Calculated properties

Compound  Symmetry  Method  Result  measured
Ta$_{2}$O$_{5}$  Imma, No. 74  r2SCAN+rVV10  crystal density 6.91 g cm⁻³; formation energy ΔE$_{cp}$ relative to the most competing phases 99 meV per atom; energy of cohesion 7.45 eV atom⁻¹  Ta2O5 (phase not stated): density = 8.2 g/cm³ (given as specific gravity); Ta2O5 (rhombic): cohesive energy = 7.1745 eV per atom (0 K)
Hg2GeTe3Se  P-4  r²SCAN  crystal density 6.92 g cm⁻³; formation energy ΔE$_{cp}$ relative to the most competing phases 26 meV per atom; energy of cohesion 2.19 eV atom⁻¹  -
Zr$_{2}$Se$_{3}$  Fddd, No. 70  r2SCAN+rVV10  crystal density 6.09 g cm⁻³; energy of cohesion 5.60 eV atom⁻¹; DOS at E$_{F}$ 0.489 per eV per atom  -
Rh15Pt8Sn5  R-3m  r²SCAN  crystal density 14.48 g cm⁻³; energy of cohesion 5.35 eV atom⁻¹; DOS at E$_{F}$ 0.853 per eV per atom  -